Simulation summary

DFT-LDA gives orthorhombic RuCu3 intermetallic (Pmmm, no. 47) an energy of formation of 0.25 eV/atom. DFT (PBEsol) predicts that ZrTaAlC (Cm) has a volume of 15.4 Å³/atom. r2SCAN meta-GGA predicts that Hf2N2O (C2/m) has a lowest optical phonon at the zone centre (negative if imaginary) of 98.27 cm⁻¹. r2SCAN meta-GGA predicts that Gd3ScN (Pm-3m) (remark: without LO-TO splitting) has a top optical phonon of 247 cm-1. r2SCAN meta-GGA gives trigonal magnesium zinc fluoride MgZn2F6 (P-31m, no. 162) a mean electron mass of 0.50 m_e. PET-MAD-S 1.6+D3(BJ) (machine-learned potential) predicts that orthorhombic Ga4P3Sb (Amm2, no. 38) (lattice fixed to that of In4P3Sb) (remark: without LO-TO splitting) has a top optical phonon of 280 cm-1. HISS predicts that cubic TiMnRhSn intermetallic (F-43m, no. 216) has a calculated band gap of 0.96 eV. HISS gives monoclinic Cu2CdSnSSe3 (Cm, no. 8) (under uniaxial strain of +3% in the [010] direction) a calculated smallest direct gap of 1.260 eV, an energy relative to the unstrained cell of 4.774 meV/atom and a uniaxial stress, positive in tension of 2.163 GPa.